{"formula": "Hf3ZrMo4Si4", "sg": "Pm, No. 6", "xc": "DFT (r2SCAN)", "average bond length from Hf to its 9 closest atoms [angstrom]": 2.881, "average bond length from Zr to its 9 closest atoms [angstrom]": 2.890}
{"formula": "HfZr3Mo4Si4", "sg": "Pm, No. 6", "xc": "DFT (r2SCAN)", "average bond length from Hf to its 9 closest atoms [angstrom]": 2.890, "average bond length from Zr to its 9 closest atoms [angstrom]": 2.899}